Task: estimate the HSE06 on r2SCAN geometries result for an O atom (bonded to 2 In, 1 Ga and 1 Zn; 3.79 Å from the defect) at interstitial H (charge -1; as a hydroxyl; nearest metals Ga at 2.4 Å, In at 2.5 Å, In at 2.8 Å, In at 3.2 Å and Zn at 3.3 Å) in amorphous InGaZnO₄ cooled from the melt at 3 K/ps (remark: such values missed their lab check; a learned potential made the glass; it may ionize in a larger cell; metals trap two of the electrons, and in HSE06 such forms are almost never as stable as charge +1; includes a lasting rearrangement of the glass).
Answer: nuclear quadrupole coupling constant C_Q of ¹⁷O -3.62 MHz